Computed values

- paraguanajuatite (bismuth selenide), 2D slab, 1 layer: PBE+D3(BJ) CBM depth below vacuum 4.98 eV
- Cd2Zn3S3Se2 (space group R3m), (11-20) surface, 5.9 Å film: PBEsol CBM depth below vacuum 3.76 eV
- rhombohedral Ga2 Se1 Te1 (space group R3m), 2D slab, 3 layers: SCAN (remark: doubtful) CBM depth below vacuum 3.77 eV
- Ga4 S1 Te3, 2D slab: PW91 (remark: doubtful) CBM depth below vacuum 4.43 eV
- cesium iodide, (001) slab, about 8 Å thick, with Tl for the outermost Cs: PBE CBM depth below vacuum 2.77 eV
- rhombohedral Ge1 Sb2 Se2 Te2 (space group R3m), 2D slab, 1 layer: rev-vdW-DF2 (remark: doubtful) CBM depth below vacuum 4.93 eV
- diamond cubic Si (space group Fd-3m), (110) surface, 7.7 Å film, hydrogen-capped: HSE06@PBE CBM depth below vacuum 3.27 eV
- chalcopyrite copper aluminum ditelluride(110) slab, 8.6 Å film: revPBE+D3(BJ) CBM depth below vacuum 3.92 eV